Calculated properties

1. Mg2Y2Rh4SnSi3 in C2/m, P-1 order with 46% unlike pairs: HISS density of electronic states g(E) within roughly 0.4 eV on either side of the Fermi level 0.332 states/eV per atom
2. Ta<sub>7</sub>In in Cmmm, no. 65, under 6 GPa pressure: MGGAC computed band-gap energy 0.00 eV